Computed values

With DFT (r2SCAN), we obtain for platinum digermanide in P2_1/c a D_calc of 10.40 g/cc, a formation energy with respect to competing phases of 6 meV/atom, an atomization energy per atom of 4.80 eV atom⁻¹ and a Fermi-level density of states of 0.33 per eV per atom. With a fit to the RPA's screening (on r2SCAN's bands), we obtain for cesium barium strontium hydride (Cs2BaSrH6) in P2_1/c a range-separation parameter μ of 1.13 Å⁻¹. With DFT (r2SCAN), we obtain for a neutral O vacancy (V_O) in pyrochlore yttrium digermanate (O-rich) a ΔEf of 5.45 eV. With DFT (r2SCAN), we obtain for rock salt tantalum(IV) carbide in Fm-3m a formation energy per atom of -0.69 eV atom⁻¹. Measurements on it find a formation enthalpy of -143.6 kJ/mol (298 K). With DFT (r2SCAN), we obtain for zirconium tantalum germanide (Zr4TaGe3) in I4/mcm an atomic volume of 18.9 A^3/atom. Calculations on the (001) surface of CsTa9W4GaBi4 in P2/m with DFT (r2SCAN) yield a surface energy σ of 0.22 J m⁻². Calculations on a neutral Se vacancy (V_Se) in Li10Ca2Te3Se4 in P-3m1 with r2SCAN+rVV10 yield a ΔM_tot per vacancy of 0.00 μB. Calculations on TlCu12In6Al5S24 in P1 with r2SCANh yield a formation energy per atom of -0.79 eV atom⁻¹.